First-principles data

According to r2SCAN meta-GGA, Cu4S3 in P63/m has a lowest optical phonon frequency ω_opt(Γ) of 56 cm^-1 and an ω_max(Γ) without LO-TO splitting of 343 cm^-1.
According to r2SCAN meta-GGA, orthorhombic CsLiB2C14 in Pmmm, no. 47 has a lowest optical phonon frequency ω_opt(Γ) of 23 cm^-1 and an ω_max(Γ) without LO-TO splitting of 1517 cm^-1.